Task: estimate the DFT-HSE06 result for the (010) facet of GeRhSc₂Si in C2/m, No. 12 (film 8.0 angstroms in thickness).
Answer: workfunction 4.1 eV

Task: estimate the DFT (LDA) result for a sheet of Ta2Se.
Answer: workfunction 4.0 eV

Task: estimate the MS1 result for the (100) facet of IrNb₈ in I4/mmm, No. 139 (film 4.8 angstroms in thickness).
Answer: workfunction 3.7 eV

Task: estimate the DFT-r2SCAN result for the (010) facet of La₃P₂Pt₃ in Cmcm, No. 63 (film 11.0 angstroms in thickness).
Answer: workfunction 3.4 eV

Task: estimate the BEEF-vdW result for the (001) facet of CTe₂Y₄ in C2/m, No. 12 (film 14.6 angstroms in thickness).
Answer: workfunction 3.1 eV

Task: estimate the DFT-r2SCAN result for a 2D sheet of HfScTe₄ in P2/m, No. 10 (2L).
Answer: workfunction 5.6 eV

Q: What does DFT-PBEsol give for the (11-20) facet of Co₄NiPd₂ in R3m, No. 160 (film 5.1 angstroms in thickness)?
A: The workfunction is 4.6 eV.

Q: What does DFT-HSE06 give for the (100) facet of AlBaInPd₂ in P4/nmm, No. 129 (film 4.6 angstroms in thickness)?
A: The workfunction is 2.2 eV.

Task: estimate the DFT-HSE06 result for the (110) surface of V4Pt5Au in P4/mmm (3.8 Å film).
Answer: workfunction 4.9 eV

Task: estimate the MS1 result for the (100) facet of Al₈In in I4/mmm, No. 139 (film 8.8 angstroms in thickness).
Answer: workfunction 3.8 eV

Q: What does DFT-r2SCAN give for the (010) facet of HfS₆Zr₃ in C2/m, No. 12 (film 5.3 angstroms in thickness)?
A: The workfunction is 4.4 eV.

Task: estimate the DFT-PBEsol result for the (10-10) facet of Co₃GeMn₂ in P-3m1, No. 164 (film 6.9 angstroms in thickness).
Answer: workfunction 4.5 eV

Q: What does DFT-HSE06 give for the (110) surface of RuPt4Pd in P4/mmm (7.7 Å film)?
A: The workfunction is 5.5 eV.

Task: estimate the DFT-r2SCAN result for the (110) facet of C₅Nb₂Ta₄ in C2/m, No. 12 (film 13.5 angstroms in thickness).
Answer: workfunction 3.6 eV

Task: estimate the HLE17 result for a (10-11) slab of As₂LaZn₂ (roughly 10 angstroms thick, using the ordered phase's crystallographic axes).
Answer: workfunction 4.0 eV

Q: What does HSE03+SOC give for the (010) facet of Pt₂Ti in Immm, No. 71 (film 5.7 angstroms in thickness)?
A: The workfunction is 4.5 eV.